Simulation summary

F bound to the N vacancy in cubic HfN [Fm-3m] (F next to 6 Hf) was studied in r2SCAN, where its nearest F–Hf separation equals 2.43 Å and its d(F–V_N) with the vacancy at the nearest ideal N site equals 0.00 Å.